Calculated properties

- cyclo[CCHCHCHCHCH] adsorbed on Mo(321) precovered with 7.2 C per nm², 1.11 nm² cell: rev-vdW-DF2 (remark: the surface itself rearranges; the layer rearranges into a higher form than its reference, and a lower one may exist) minimum adsorbate–surface C–Mo distance 2.13 angstrom, minimum adsorbate–surface H–Mo distance 2.07 angstrom, longest C-C bond length in the adsorbate 1.49 angstrom